Computed values

| crystal | symmetry | method | remark | ΔE$_{mix}$ vs. C2 Cd$_2$Sn$_2$PSb$_3$ and C2 Cd$_2$Ge$_2$PSb$_3$ [meV/atom] |
|---|---|---|---|---|
| Cd$_2$SnGePSb$_3$ | P1, No. 1 | r2SCANh | doubtful: it includes the strain energy of another functional's geometry | 3.287 |